According to DFT (PBE), the (010) facet of GeSi2N4 [P2_1/m] (7.4 Å thick film) has a theoretical smallest direct gap of 1.094 eV. At the DFT (PBEsol) level, a substitutional Ag impurity at the Zn site in Li2Pd4ZnSn intermetallic [R-3m] (1 of 4 replaced) shows a density of states within about 0.4 eV of the Fermi level of 0.358 states/eV per atom. At the r2SCAN meta-GGA level, Ga2PN [C2/m] shows a mean distance from P to its 4 nearest neighbours of 2.194 Å and a mean distance from N to its 4 nearest neighbours of 1.983 Å. At the PET-OMat-S (machine-learned potential) level, the (110) facet of TiNbRu2 intermetallic [P4/mmm] (6.6 Å thick film) shows a surface energy of 2.28 J/m². According to HSE06@PBE, Ge2N2O [Cmc21] has a theoretical smallest direct gap of 3.998 eV. According to DFT (PBE), LaYGeI2 [R3m] (remark: doubtful: it includes the strain energy of another functional's geometry) has a formation energy of -1.33 eV per atom. According to r2SCAN meta-GGA, a neutral Si vacancy in FeSi-type RuSi [P213] (32-atom cell) has a theoretical gap between filled and empty levels of 0.000 eV. According to DFT (PBE), the (010) facet of GeZrO4 [P2_1/m] (3.7 Å thick film) has an ionization potential of 7.64 eV. At the DFT (PBE) level, the (11-20) facet of HfZrVN3 (hafnium zirconium vanadium nitride) [P3m1] (9.5 Å thick film) (remark: doubtful) shows a density of states within about 0.2 eV of the Fermi level of 0.466 states/eV per atom. According to DFT (PBE), Ga substituting for Si (8-fold site) in Pt3PdGe2Si2 [Pm] (1 in 8) (remark: doubtful: it includes the strain energy of another functional's geometry) has a substitution energy of -0.21 eV. At the AM05 level, the (010) facet of WMoGeSi3 [Amm2] (4.6 Å thick film) (remark: doubtful: it includes the strain energy of another functional's geometry) shows a surface energy of 2.39 J/m². According to DFT (PBEsol), the (11-20) surface of NiCuAl [P3m1] (4.0 Å film) has a surface energy of 1.83 J/m².